First-principles data

* monoclinic Ga2In2As3Sb [Cm]: SevenNet-l3i5 (machine-learned potential) compression modulus 46 GPa
* tetragonal NbCs2Cl4I2 (1 0 0) [I4/mmm], 7.7 Å film: PBEsol workfunction 4.32 eV
* HfZrTaTe6 [Cm]: optB88-vdW (remark: doubtful: it includes the strain energy of another functional's geometry) formation energy per atom -0.66 eV/atom
* rhombohedral AlFe3Ge [R-3m]: HSE06 net magnetization 1.43 μB/atom
* Cs2CdAsH [P21/m], (100) surface, 14.5 Å film: PBEsol specific surface energy 0.10 J m-2
* orthorhombic PbO2 (0 0 1) [Pnma], 14.1 Å film: r²SCAN (remark: doubtful: the cells may differ in a second way, such as a distortion that only some of them made, so their differences needn't come from the stated change) ionization potential 8.16 eV
* thortveitite (Sc2Si2O7) [C2/m], Nb replacing Sc, 1 in 6: r²SCAN a 6.531 Å, b-axis lattice constant 8.567 Å, cell parameter along the c axis 4.670 Å, ⟨dNN⟩ (dopant site, 6-fold coordination) 2.162 Å, volume change per atom 0.750 %
* orthorhombic GaCr2V2Se8 [Imm2], neutral vacancy on the Cr sublattice, 26-atom cell, from the pure elements: HSE06 (remark: doubtful: it includes the strain energy of another functional's geometry) formation energy E_f 3.89 eV
* rhombohedral MoNbTi6C4 [R3m], Hf replacing Ti (site 1 of 2), 1 in 12: r²SCAN electronic DOS in a window of about ±0.4 eV centered on the Fermi energy 0.681 states/eV per atom
* tetragonal RuTa8 [I4/mmm]: rev-vdW-DF2 calculated bandgap energy 0.00 eV
* rhombohedral SnS2 [R-3m], two-dimensional crystal, 2 layers: r²SCAN+D3(BJ) electron band mass 0.37 m0
* monoclinic Bi2In3Sr2 (1 1 0) [C2/m], 9.5 Å film: optB88-vdW calculated bandgap energy 0.00 eV